[a calculation of effective masses (r²SCAN on HSE06's structure, without spin-orbit coupling)] NaPbLaSe3 [Cmcm] (remark: or more): heaviest principal electron mass = 50 m0
[r²SCAN+rVV10] CsAsO₂ [Ama2, #40]: V/N = 24.1 Å^3/atom